Computed values

[r2SCAN] PdAl2 (space group Fm-3m): r2SCAN resistivity of a square wire of width 8 nm at 300 K, including any spin-orbit correction = 15.9 micro-ohm cm, τ_Drude (300 K, r2SCAN, SOC-corrected where applicable) = 10.5 fs, ρph(77 K) from Ziman's formula (r2SCAN, with any SOC correction) = 0.90 micro-ohm cm, Drude plasma energy at the r2SCAN level, with any correction for the spin-orbit interaction = 8.54 eV, phonon-limited (1/ρ)(dρ/dT) at T = 300 K = 0.375 % per K, r2SCAN electrical resistivity anisotropy ratio (max/min, including any SOC correction) = 1.00
[r2SCAN] AgZn7 (space group Fm-3m): r2SCAN resistivity of a square wire of width 8 nm at 300 K, including any spin-orbit correction = 17.8 micro-ohm cm, τ_Drude (300 K, r2SCAN, SOC-corrected where applicable) = 7.8 fs, ρph(77 K) from Ziman's formula (r2SCAN, with any SOC correction) = 1.40 micro-ohm cm, Drude plasma energy at the r2SCAN level, with any correction for the spin-orbit interaction = 9.46 eV, d ln ρe-ph/dT at T = 300 K (r2SCAN, SOC-corrected where applicable) = 0.347 % per K, r2SCAN electrical resistivity anisotropy ratio (max/min, including any SOC correction) = 1.00
[the Boltzmann equation for a metal (on r2SCAN's electron-phonon coupling, with PBEsol's spin-orbit correction)] AuI2 (space group C2/m): r2SCAN resistivity of a square wire of width 8 nm at 300 K, including any spin-orbit correction = 89.7 micro-ohm cm, Drude scattering time τ at 300 K = 4.69 fs, r2SCAN electrical resistivity anisotropy ratio (max/min, including any SOC correction) = 140.74, ρph(300 K) along the best-conducting direction (r2SCAN, SOC-corrected where applicable) = 64.51 micro-ohm cm
[r2SCAN] As1 S4 Sc4 (space group I4/m, No. 87): r2SCAN resistivity of a square wire of width 8 nm at 300 K, including any spin-orbit correction = 57.9 micro-ohm cm, τ_Drude (300 K, r2SCAN, SOC-corrected where applicable) = 15.6 fs, ρph(77 K) from Ziman's formula (r2SCAN, with any SOC correction) = 3.61 micro-ohm cm, Drude plasma energy at the r2SCAN level, with any correction for the spin-orbit interaction = 2.92 eV, phonon-limited (1/ρ)(dρ/dT) at T = 300 K = 0.394 % per K, r2SCAN electrical resistivity anisotropy ratio (max/min, including any SOC correction) = 1.13
[r2SCAN] Sc2Ti2N3 (space group C2/m): r2SCAN resistivity of a square wire of width 8 nm at 300 K, including any spin-orbit correction = 54.0 micro-ohm cm, Drude scattering time τ at 300 K = 15.6 fs, ρph(77 K) from Ziman's formula (r2SCAN, with any SOC correction) = 1.95 micro-ohm cm, ħω_p (r²SCAN) = 2.65 eV, d ln ρe-ph/dT at T = 300 K (r2SCAN, SOC-corrected where applicable) = 0.481 % per K, r2SCAN electrical resistivity anisotropy ratio (max/min, including any SOC correction) = 1.83
[r2SCAN] Ge3 La2 Ni4 Zn1 (space group P4̄m2, No. 115): r2SCAN resistivity of a square wire of width 8 nm at 300 K, including any spin-orbit correction = 53.7 micro-ohm cm, τ_Drude (300 K, r2SCAN, SOC-corrected where applicable) = 7.4 fs, ρph(77 K) from Ziman's formula (r2SCAN, with any SOC correction) = 8.99 micro-ohm cm, ħω_p (r²SCAN) = 3.81 eV, d ln ρe-ph/dT at T = 300 K (r2SCAN, SOC-corrected where applicable) = 0.349 % per K, r2SCAN electrical resistivity anisotropy ratio (max/min, including any SOC correction) = 1.56
[r2SCAN] ordered Zr₀.₇₅Ti₀.₂₅N (space group R3̄m, No. 166): r2SCAN resistivity of a square wire of width 8 nm at 300 K, including any spin-orbit correction = 31.9 micro-ohm cm, τ_Drude (300 K, r2SCAN, SOC-corrected where applicable) = 4.6 fs, ρph(77 K) from Ziman's formula (r2SCAN, with any SOC correction) = 2.09 micro-ohm cm, Drude plasma energy at the r2SCAN level, with any correction for the spin-orbit interaction = 7.03 eV, d ln ρe-ph/dT at T = 300 K (r2SCAN, SOC-corrected where applicable) = 0.419 % per K, electrical resistivity anisotropy ratio (max/min) = 1.06
[r2SCAN] As1 Sc3 Se2 (space group Immm, No. 71): r2SCAN resistivity of a square wire of width 8 nm at 300 K, including any spin-orbit correction = 29.8 micro-ohm cm, τ_Drude (300 K, r2SCAN, SOC-corrected where applicable) = 9.0 fs, ρph(77 K) from Ziman's formula (r2SCAN, with any SOC correction) = 3.35 micro-ohm cm, Drude plasma energy at the r2SCAN level, with any correction for the spin-orbit interaction = 4.67 eV, d ln ρe-ph/dT at T = 300 K (r2SCAN, SOC-corrected where applicable) = 0.369 % per K, electrical resistivity anisotropy ratio (max/min) = 1.54
[r2SCAN] L12 Zr₃Al: r2SCAN resistivity of a square wire of width 8 nm at 300 K, including any spin-orbit correction = 54.6 micro-ohm cm, Drude scattering time τ at 300 K = 9.5 fs, ρph(77 K) from Ziman's formula (r2SCAN, with any SOC correction) = 5.72 micro-ohm cm, ħω_p (r²SCAN) = 3.75 eV, d ln ρe-ph/dT at T = 300 K (r2SCAN, SOC-corrected where applicable) = 0.360 % per K, r2SCAN electrical resistivity anisotropy ratio (max/min, including any SOC correction) = 1.00
[r2SCAN] B2 Ca3 Ni6 Ru1 (space group Cm, No. 8), spin-orbit: if heavy: r2SCAN resistivity of a square wire of width 8 nm at 300 K, including any spin-orbit correction = 64.1 micro-ohm cm
[r2SCAN] La1 Rh2 Si2 (space group I4/mmm, No. 139): r2SCAN resistivity of a square wire of width 8 nm at 300 K, including any spin-orbit correction = 23.8 micro-ohm cm, τ_Drude (300 K, r2SCAN, SOC-corrected where applicable) = 12.1 fs, Ziman resistivity ρe-ph at T = 77 K = 3.23 micro-ohm cm, Drude plasma energy at the r2SCAN level, with any correction for the spin-orbit interaction = 4.10 eV, d ln ρe-ph/dT at T = 300 K (r2SCAN, SOC-corrected where applicable) = 0.380 % per K, r2SCAN electrical resistivity anisotropy ratio (max/min, including any SOC correction) = 2.14
[r2SCAN] Si1 Tc1 (space group P2₁3, No. 198): r2SCAN resistivity of a square wire of width 8 nm at 300 K, including any spin-orbit correction = 86.3 micro-ohm cm, Drude scattering time τ at 300 K = 7.14 fs, ρph(77 K) from Ziman's formula (r2SCAN, with any SOC correction) = 8.50 micro-ohm cm, ħω_p (r²SCAN) = 3.19 eV, d ln ρe-ph/dT at T = 300 K (r2SCAN, SOC-corrected where applicable) = 0.380 % per K, r2SCAN electrical resistivity anisotropy ratio (max/min, including any SOC correction) = 1.00
[r2SCAN] CaAg4Al (space group Cmmm): r2SCAN resistivity of a square wire of width 8 nm at 300 K, including any spin-orbit correction = 16.3 micro-ohm cm, Drude scattering time τ at 300 K = 11.2 fs, ρph(77 K) from Ziman's formula (r2SCAN, with any SOC correction) = 1.87 micro-ohm cm, ħω_p (r²SCAN) = 6.67 eV, d ln ρe-ph/dT at T = 300 K (r2SCAN, SOC-corrected where applicable) = 0.352 % per K, r2SCAN electrical resistivity anisotropy ratio (max/min, including any SOC correction) = 2.04
[r2SCAN] As1 In2 Se1 (space group P4/mmm, No. 123): r2SCAN resistivity of a square wire of width 8 nm at 300 K, including any spin-orbit correction = 23.0 micro-ohm cm, τ_Drude (300 K, r2SCAN, SOC-corrected where applicable) = 9.4 fs, Ziman resistivity ρe-ph at T = 77 K = 2.61 micro-ohm cm, Drude plasma energy at the r2SCAN level, with any correction for the spin-orbit interaction = 6.04 eV, d ln ρe-ph/dT at T = 300 K (r2SCAN, SOC-corrected where applicable) = 0.350 % per K, r2SCAN electrical resistivity anisotropy ratio (max/min, including any SOC correction) = 1.12
[r2SCAN] CsCl-type RuSi: r2SCAN resistivity of a square wire of width 8 nm at 300 K, including any spin-orbit correction = 24.8 micro-ohm cm, Drude scattering time τ at 300 K = 32.6 fs, ρph(77 K) from Ziman's formula (r2SCAN, with any SOC correction) = 0.63 micro-ohm cm, ħω_p (r²SCAN) = 5.74 eV, d ln ρe-ph/dT at T = 300 K (r2SCAN, SOC-corrected where applicable) = 0.381 % per K, r2SCAN electrical resistivity anisotropy ratio (max/min, including any SOC correction) = 1.00
[r2SCAN] Cu1 Si3 Sr2 (space group Fmmm, No. 69): r2SCAN resistivity of a square wire of width 8 nm at 300 K, including any spin-orbit correction = 98.8 micro-ohm cm, τ_Drude (300 K, r2SCAN, SOC-corrected where applicable) = 40.6 fs, ρph(77 K) from Ziman's formula (r2SCAN, with any SOC correction) = 5.23 micro-ohm cm, Drude plasma energy at the r2SCAN level, with any correction for the spin-orbit interaction = 1.69 eV, phonon-limited (1/ρ)(dρ/dT) at T = 300 K = 0.388 % per K, r2SCAN electrical resistivity anisotropy ratio (max/min, including any SOC correction) = 2.66